{"formula": "VCuAl2", "sg": "P4/mmm", "xc": "PBEsol", "density of states within about 0.2 eV of the Fermi level [states/eV per atom]": 0.409, "mean Fermi velocity [10⁵ m/s]": 3.765, "shear modulus (Hill average) [GPa]": 90.30, "Young's modulus (Hill average) [GPa]": 224.2, "elastic constant C11 [GPa]": 245.3, "elastic constant C12 [GPa]": 89.84}
{"formula": "MgPb3S4", "sg": "C2/m", "xc": "HSE06", "calculated band gap [eV]": 1.3}
{"formula": "CaYIr2Ga", "sg": "Imm2", "case": "+3% [001]/[100] shear strain", "xc": "PBEsol", "remark": "without LO-TO splitting", "highest zone-center phonon frequency [cm-1]": 235}
{"formula": "YAgSn2S4", "sg": "P2/m", "case": "under uniaxial strain of +2% in the [001] direction, other dimensions fixed", "xc": "PBEsol", "lowest optical phonon at the zone centre (negative if imaginary) [cm⁻¹]": -41.37}